Simulation summary

compound	space group	system	method	remark	⁶³Cu isotropic hyperfine constant [MHz]
α-Al2O3	R-3c	Zn on Al's site next to interstitial Cu, charge +1, spin 1/2, about C1 symmetry, nucleus: Cu with 6 O at 1.95 to 2.09 Å, 1 Zn at 2.18 Å and 1 Al at 2.28 Å, part of the defect and with the most spin	PBEsol on HSE06 geometries	transition-metal guests' couplings missed their lab check; much of the isotropic part may be the PAW potential's error; the orbital term is left out, and may be large	-191
zinc(II) oxide (ZnO)	-	complex of Sn on the Zn site and Cu on the Zn site, charge +2, spin 1/2, about C1 symmetry, nucleus: Cu with 4 O at 1.89 to 2.30 Å, part of the defect and with the most spin	DFT-HSE06	transition-metal guests' couplings missed their lab check; much of the isotropic part may be the PAW potential's error; the orbital term is left out, and may be large	-247
hafnium orthosilicate (HfSiO$_{4}$)	I4$_{1}$/amd	Cu on the Hf site, charge 0, spin 3/2, about Cs symmetry, nucleus: Cu with 6 O at 1.98 to 2.18 Å, part of the defect and with the most spin	DFT-HSE06	transition-metal guests' couplings missed their lab check; a lower, rearranged state exists; the ground state is unsure; much of the isotropic part may be the PAW potential's error; the orbital term is left out, and may be large	-181
gallium(III) phosphide (GaP)	-	Cu on the Ga site, charge 0, spin 1, about C3v symmetry, nucleus: Cu with 4 P at 2.27 to 2.32 Å, part of the defect and with the most spin	DFT-HSE06	transition-metal guests' couplings missed their lab check; sensitive to the k-mesh; much of the isotropic part may be the PAW potential's error; rough, as it's sensitive to the k-mesh; the orbital term is left out, and may be large	-104